* Zr8Ir3Rh3Co2 (Cm): SevenNet-l3i5 (machine-learned potential) polycrystalline transverse sound velocity 1.566 km s⁻¹, Debye characteristic temperature from elastic data 201.5 K
* Nb₁₄WZn (P4/mmm), neutral Nb vacancy (site 1 of 5), vs. pure elements, 32 atoms/cell: HSE06 (remark: doubtful: it includes the strain energy of another functional's geometry) defect formation energy 2.87 eV
* Ti₂VMo₅ (I4/mmm), neutral Mo antisite on the vanadium site, cell size N_atoms = 32: r2SCAN density of electronic states g(E) within roughly 0.4 eV on either side of the Fermi level 0.961 states/eV per atom
* (110) Y₃Au₂Zn surface (P4/mmm), 7.5 Å thick film: HSEsol calculated E_gap 0.00 eV
* BaHfWN₄ (P2₁/m): PET-OMAD-S (machine-learned potential) E_form -1.05 eV atom⁻¹
* BaSrCdPBi (Cmc2₁): PET-OMat-S (machine-learned potential) bulk modulus B 34 GPa
* V8Ir (I4/mmm), (100) surface, 13.3 Å film: PBEsol density of electronic states g(E) within roughly 0.2 eV on either side of the Fermi level 1.148 states/eV per atom
* CaZrO₃ (calcium zirconate) (Cmcm): r²SCAN+D3(BJ) electron effective mass 0.80 m0
* Sr2SnO2S2 (C2/m), (010) surface, 9.5 Å film: MACE-MPA-0 (machine-learned potential) surface energy γ 0.73 J m⁻²
* In₂Ga₂S₃Se₃ (R3): rev-vdW-DF2 E_form -0.52 eV atom⁻¹
* InRhBr6 (C2), sheet, 2 layers: rev-vdW-DF2 conduction band minimum below the vacuum level 4.95 eV
* MoPd₆Al (P4/mmm): PBEsol+DMFT maximum long-time d-shell magnetic moment in the paramagnetic phase 0.754 μB, largest unscreened (instantaneous) d-shell local moment 1.969 μB